Simulation summary

ZnCsP (P-6m2, no. 187), -1.6% [1-100] uniaxial strain
functional: PBEsol+D3(BJ)
harmonic mean of the directional hole effective masses: 0.264 m_e
strain energy Es: 2.062 meV per atom
uniaxial stress σ (positive in tension): -1.563 GPa

cadmium titanium oxide (CdTiO3) (I4/mcm, no. 140)
functional: WC
harmonic mean of the directional hole effective masses: 1.785 m_e

ScGeIO6 (P312, no. 149)
functional: MS-B86bl
remark: doubtful: the cell's symmetry or starting geometry may have kept it from a lower structure
harmonic mean of the directional hole effective masses: 0.585 m_e
median of the energy distribution of optical transitions: 6.518 eV

C6H8N2O2 (P2_1/c, no. 14)
functional: r2SCAN+D3(BJ)
harmonic mean of the directional hole effective masses: 2.812 m_e